Simulation summary

TiO2 (anatase, 8 f.u. cell, 3 Si in place of Ti), one quasi-random cell, stress-free, space group P2 by DD-PBE0 on r2SCAN+rVV10 geometries (remark: not checked against measurements) -> calculated VBM–CBM gap 3.74 eV
low-density a-InGaZnO4 model with ρ = 5.24 g·cm⁻³, Ga atom (bonded to 4 O at 1.82 to 1.90 Å), defect-free, quenched sample 7 by LAK on r2SCAN geometries (remark: such values missed their lab check; a learned potential made the glass) -> ⁷¹Ga quadrupolar coupling constant C_Q 19.9 MHz
amorphous SiO2 with 4.1 OH per nm², full inhibitor layer of butylamine (bound by BuNH2 + OH* → C4H10N* + H2O), 1.45 nm² cell, 3.4 molecules per nm² by r2SCAN+rVV10 (remark: one patch of a glass that a learned potential made; the full layer is unfavourable at 200 °C and 100 Pa; the slab has a lower form; this layer may not form) -> HOMO level of the slab relative to vacuum -5.47 eV, slab CBM position on the absolute (vacuum) energy scale -0.97 eV
Mo [Im-3m], Mn on Mo's site at the top of the slip by 1/2[1-11] on (110) by r²SCAN (remark: not checked against measurements) -> segregation energy at the site closest to the fault plane (negative = bound) -0.391 eV, Δγ per 1% of sites (dilute random solution estimate) -16.9 mJ/m²
CH2CHCH2-precovered Rh(111) (3.2 CH2CHCH2 per nm²) with adsorbed Rh(CH2CHCH2)3, 1.57 nm² cell by RPBE//rev-vdW-DF2 (remark: the same calculation in rev-vdW-DF2 missed its lab check on clean surfaces; it may split as it lands; it binds differently on the clean surface) -> change in E_ads with respect to the pristine surface (positive = less strongly bound) 0.07 eV
Cu [Fm-3m, cubic], decohesion at a (111) layer of niobium atoms substituting for copper, 4.52 Nb per nm² or 1 per 4 primitive cells of the plane, neutral cell, cut between atomic planes 2.06 Å apart by r²SCAN -> maximum local magnetic moment at a rigid opening of 2.2 Å 0.52 μB, largest magnetic moment on any atom after complete rigid separation 0.51 μB
V_O defect in the interface region of a-HfO2 on a-In3GaZn2O8, 0.1 Å into the amorphous HfO2 from interface 1, at a site bonded to 2 Hf + 1 Zn by HISS (remark: one site in one model; shallow levels aren't counted; a lower structure may be missing) -> stable defect charge from VBM to CBM of amorphous In3GaZn2O8 2 e
C vacancy near the interface of SiO2 on 4H-SiC(11-20), 0.8 Å into the 4H-SiC from interface 2, at a site bonded to 1 O + 3 Si by TASK (remark: one site in one model; a metastable level in HSE06; the defect moves or rebonds away from this site; includes a wider rearrangement of the stack; the same calculation in HSE06 missed its lab check) -> ε(+1/0) − E_VBM, 4H-SiC 1.82 eV